bare Cu(111) versus amorphous HfO2 with 6.7 OH per nm², initial uptake of tetrakis(tert-butoxo)hafnium after the inhibitor acetylacetone (enol) (100 Pa; a layer with a one-molecule gap in each cell wherever it stays), precursor at 10 Pa by transition-state theory on r2SCAN+rVV10 (no better than guessing on published processes) (remark: this method missed its lab check on sticking probabilities; first steps on ideal surfaces, not a film's selectivity; one patch of a glass that a learned potential made; the limits are for a further step that takes 1 s or no time; this approach missed its lab check on selectivity; uptake on Cu(111) may be too high; uptake on HfO2 is rough) -> lower limit of log10 of the uptake rate on Cu(111) over that on HfO2 (150 °C) 10.9, lower limit of log10 of the uptake rate on Cu(111) over that on HfO2 (250 °C) 10.3, lower limit of log10 of the uptake rate on Cu(111) over that on HfO2 (350 °C) 9.1, upper limit of log10 of the uptake rate on Cu(111) over that on HfO2 (150 °C) 19.5, upper limit of log10 of the uptake rate on Cu(111) over that on HfO2 (250 °C) 16.5, upper limit of log10 of the uptake rate on Cu(111) over that on HfO2 (350 °C) 14.5